Task: estimate the r2SCAN+rVV10 result for CuSbTe2 in P3m1.
Answer: V/N 28.0 Å³/atom

Task: estimate the r2SCAN result for Zn2AsN3 in Cmc21.
Answer: bulk modulus K 170 GPa

Task: estimate the Boltzmann equation in r2SCAN+rVV10 result for monoclinic Se8S in C2.
Answer: proportion of κ_L due to wave-like phonon tunnelling at 300 K (Boltzmann equation, r2SCAN) 8.20 %, ratio of κ_L in the most conductive direction to that in the least conductive at 300 K (Boltzmann transport, r²SCAN) 5.47, 300 K lattice thermal conductivity (LTC) in the lowest-κ direction from r2SCAN Boltzmann transport calculations 0.64 W/m-K, ⟨Γ/ω⟩ (phonon BTE, r2SCAN, 300 K) 3.19 % and r2SCAN BTE lattice thermal conductivity at 300 K, averaged over x, y and z 1.60 W/m-K

Task: estimate the HSE06 result for triclinic ZnTaNbO6 in P1 (remark: without LO-TO splitting).
Answer: highest Γ-point phonon frequency 822 1/cm

Task: estimate the HSE06+D3 result for monoclinic SOF2 in Cm.
Answer: calculated band-gap energy 7.06 eV

Task: estimate the r2SCAN, of the electrons alone, at long wavelengths result for monoclinic GeSiAs2 in Cm.
Answer: index of refraction 2.212 and double refraction 0.497

Q: What does r2SCAN give for B19 MoRh in Pmma?
A: The formation energy per atom is -0.19 eV per atom.

Q: What does r2SCAN+rVV10 give for 1T-MoS2?
A: The shear modulus of elasticity is 38 GPa and the elastic modulus is 92 GPa.
In the lab, MoS2 (phase not stated) shows a Young's modulus of 270 GPa (single and few-layer).